First-principles data

crystal & symmetry & system & functional & remark & result \\
\hline
MgTl$_2$Se$_4$ & R-3m & - & r²SCAN+D3(BJ) & - & formation energy from the elements -0.59 eV/atom \\
K$_3$InBr$_4$ & I4/mmm & (001) plane strained biaxially by +1.2% & r2SCAN & without LO-TO splitting & highest optical phonon frequency at Γ 125 cm⁻¹ \\